Crystal; Space group; Case; Functional; Remark; Result; expt.
CdSnO3; P21/m; -; DFT (r2SCAN); -; "calculated widest gap near the Fermi level 1.399 eV; calculated gap between filled and empty levels 1.399 eV"; CdSnO3 (perovskite): band gap = 3.0 eV
WMoSe3Te; Pmm2; -; DFT (LDA); -; "calculated widest gap near the Fermi level 0.766 eV; calculated gap between filled and empty levels 0.766 eV"; -
monoclinic Y3Sc2In3N8; C2/m, No. 12; -; hybrid DFT (HSE06); -; "calculated widest gap near the Fermi level 2.369 eV; calculated gap between filled and empty levels 2.369 eV"; -
triclinic Ag2HgSe2; P-1, No. 2; Au_Ag, 1 in 14; DD-PBE0; -; "calculated widest gap near the Fermi level 1.316 eV; calculated gap between filled and empty levels 1.316 eV"; -
BaH2O7Br2; C2/c; neutral Ar interstitial, 24-atom cell; AM05; -; "calculated widest gap near the Fermi level 4.186 eV; calculated gap between filled and empty levels 4.186 eV"; -
monoclinic CsSiTe3; Cc, No. 9; Bi_Te (site 2 of 6), 1 in 24; hybrid DFT (HSE06); -; "calculated widest gap near the Fermi level 0.943 eV; calculated gap between filled and empty levels 0.943 eV; net spin moment of the cell 1 μB; largest spin moment on one atom 0.313 μB"; -
monoclinic YScAl2N4; P2/m, No. 10; -; hybrid DFT (HSE06); -; "calculated widest gap near the Fermi level 1.682 eV; calculated gap between filled and empty levels 1.682 eV"; -
MgCd2Zn3Se6; Cm; -; hybrid DFT (HSE06); -; "calculated widest gap near the Fermi level 2.128 eV; calculated gap between filled and empty levels 2.128 eV"; -
orthorhombic SeS; P212121, No. 19; N_S (site 2 of 2), 1 in 16; HSE06+D3(BJ); -; "calculated widest gap near the Fermi level 1.302 eV; calculated gap between filled and empty levels 1.302 eV; net spin moment of the cell 1 μB; largest spin moment on one atom 0.342 μB"; -
tetragonal CdAs2; I4122, No. 98; Pd_As, 1 in 16; EV93; -; "calculated widest gap near the Fermi level 0.422 eV; calculated gap between filled and empty levels 0.000 eV"; undoped CdAs2 (I4122): band gap = 1.0 eV (298 K)
c-BP; -; Br_P, 1 in 27; DD-r2SCANH; doubtful: the moment doesn't fit the electron count, so bands are partly filled on this k-mesh; "calculated widest gap near the Fermi level 0.865 eV; calculated gap between filled and empty levels 0.000 eV; net spin moment of the cell 0.750 μB; largest spin moment on one atom 0.039 μB"; undoped BP (F-43m): band gap = 2.0 eV (298 K)
orthorhombic Cs2ZrO3; Cmcm, No. 63; Ti_Zr, 1 in 6; HISS; -; "calculated widest gap near the Fermi level 6.070 eV; calculated gap between filled and empty levels 6.070 eV"; -
hexagonal Mg3BN3; -; Ge_N (4-fold site), 1 in 18; M08-HX; doubtful; "calculated widest gap near the Fermi level 2.809 eV; calculated gap between filled and empty levels 2.809 eV"; -
rhombohedral Cs3Rb2AuBi2; R-3m, No. 166; -; hybrid DFT (HSE06); -; "calculated widest gap near the Fermi level 0.991 eV; calculated gap between filled and empty levels 0.991 eV"; -
orthorhombic Sr2HgP2; Cmc21, No. 36; -; DFT (LDA); -; "calculated widest gap near the Fermi level 0.316 eV; calculated gap between filled and empty levels 0.316 eV"; -
monoclinic KLuW2O8; C2/c, No. 15; -; DFT-PBEsol; -; "calculated widest gap near the Fermi level 3.480 eV; calculated gap between filled and empty levels 3.480 eV"; -